The complex formed by interstitial oxygen and a substitutional sulfur atom in elemental silicon-I (N↑ − N↓ equivalent to 0 μB at q = +2 and 1 μB at q = +1) was studied in r2SCAN meta-GGA (remark: such barriers missed their lab check, and real ones can be far lower), where its classical capture barrier from the configuration-coordinate curves (hole capture at charge +1) equals 0.00 eV and its Marcus capture barrier (hole capture at charge +1) equals 0.00 eV.
Within r2SCAN meta-GGA, the complex formed by interstitial copper and lanthanum replacing hafnium in monoclinic hafnium dioxide (N↑ − N↓ equivalent to 1 μB at q = +1 and 0 μB at q = 0) (remark: one vibration describes it poorly; the host also self-traps holes; from an extrapolated curve; such barriers missed their lab check, and real ones can be far lower) is found to have a classical capture barrier from the configuration-coordinate curves (hole capture at charge 0) of 0.03 eV.